DFT results

NaLaNiWO6 (P21/m) | r2SCAN+U | maximum strain on full Na extraction: 2.4 %
LiAlP2 (P-421m, no. 113) | r2SCANh | theoretical smallest direct gap: 2.29 eV | density: 2.15 g cm⁻³ | E_hull (compound itself excluded from the hull): 191 meV atom⁻¹